Calculated properties

Co substituting for Rh at the Σ5 (310)[001] symmetric tilt grain boundary in CsCl-type RhAl, substituting for Rh 2.1 Å from the boundary plane, one solute atom per 0.84 nm² by r2SCAN (remark: not checked against measurements) -> energy of the segregated solute minus that of the solute on a substitutional site in bulk RhAl 0.20 eV